{"formula": "RuSi", "sg": "Pm-3m", "case": "randomly placed F atoms on Ru sites, 6.1 per 100 lattice sites, or 12% of the Ru sites", "xc": "GGA-PBEsol", "remark": "many defects may have changed form on relaxing", "shortest F–F distance [Å]": 2.23, "d_min(F–Ru) [Å]": 2.22, "d_min(F–Si) [Å]": 1.69, "shortest Ru–Ru distance [Å]": 2.76, "d_min(Ru–Si) [Å]": 2.28, "shortest Si–Si distance [Å]": 2.51}